Calculations on Hg<sub>3</sub>In<sub>2</sub>Se<sub>5</sub>I<sub>2</sub> (space group P1) with an optimally tuned hybrid (PBE-based, with a spin-orbit correction) yield a computed energy difference ΔE<sub>g</sub> between the smallest direct and fundamental band gaps using the optimally tuned (OT) hybrid of 0.00 eV.
With an optimally tuned hybrid (PBE-based, with a spin-orbit correction), we obtain for RbHgScSe3 (space group Cmcm) a computed energy difference ΔE<sub>g</sub> between the smallest direct and fundamental band gaps using the optimally tuned (OT) hybrid of 0.00 eV.